DFT results

| Compound | Symmetry | Case | Theory | Remark | Substitution energy [eV] |
|---|---|---|---|---|---|
| NbCo₂ | Fd3̄m | titanium-for-niobium substitution, on 1 of 8 sublattice sites | DFT-PBEsol | - | -0.42 |
| MgZn₂O₃ | P3m1 | silver-for-zinc substitution (site 4 of 4), on 1 of 12 sublattice sites | PET-OMat-S (machine-learned potential) | - | 3.59 |
| SnSSe | I41md | In substituting for Sn, 1 in 8 | DFT (r2SCAN) | - | 0.38 |
| NaGa4 | I4/mmm | Cd substituting for Na, 1 in 5 | PET-MAD-S 1.6 (machine-learned potential) | - | 1.50 |
| ordered CdS₀.₇₅Te₀.₂₅ | P3m1 | chlorine-for-sulfur substitution (site 2 of 3), on 1 of 12 sublattice sites | DFT-PBEsol | - | 0.47 |
| B2 ruthenium aluminide | - | gold-for-ruthenium substitution, on 1 of 16 sublattice sites | PET-OMat-S (machine-learned potential) | - | -0.37 |
| Pb3S2Se | I4/mmm | Cl substituting for S, 1 in 10 | PET-MAD-S 1.6 (machine-learned potential) | - | -0.43 |
| Ag₃Cu₃AlSn | Pm | palladium-for-copper substitution (site 1 of 3), on 1 of 12 sublattice sites | DFT-PBEsol | doubtful: it includes the strain energy of another functional's geometry | -0.85 |
| Ge2SbAuTe5 | P3m1 | Cd substituting for Sb, 1 in 4 | SevenNet-l3i5 (machine-learned potential) | doubtful: it includes the strain energy of another functional's geometry | -0.40 |
| AlAs | I-4m2 | Ge substituting for As, under -1% of biaxial strain in the (001) plane, 1 in 27 | PBEsol+D3(BJ) | doubtful: it includes the strain energy of another functional's geometry | 1.93 |
| alpha-gold monoselenide | - | sulfur-for-selenium substitution (site 1 of 2), on 1 of 12 sublattice sites | DFT (LDA) | doubtful: it includes the strain energy of another functional's geometry | -0.40 |
| ordered BeTe₀.₇₅Se₀.₂₅ | P4̄3m | bismuth-for-tellurium substitution, on 1 of 12 sublattice sites | r2SCAN+D4 | doubtful: it includes the strain energy of another functional's geometry | 2.60 |
| GeSb₂STe₃ | R3m | gold-for-germanium substitution, on 1 of 4 sublattice sites | r2SCAN+rVV10 | - | 0.52 |
| AlIn₃NSb₃ | R3m | silicon-for-nitrogen substitution, biaxially strained by +1.2% in the ordered crystal's own (0001) plane, 1 out of 4 | MACE-MPA-0 (machine-learned potential) | - | 0.57 |
| ordered GeSb₂Se₀.₅Te₃.₅ | P1 | tin-for-antimony substitution (site 3 of 4), on 1 of 8 sublattice sites | DFT (LDA) | doubtful: it includes the strain energy of another functional's geometry | -0.34 |
| Ti₃Ta₃Al₂C₄ | P3m1 | germanium-for-aluminum substitution (next to 6 Al and 6 Ta), on 1 of 8 sublattice sites | PET-OMat-S (machine-learned potential) | - | 0.11 |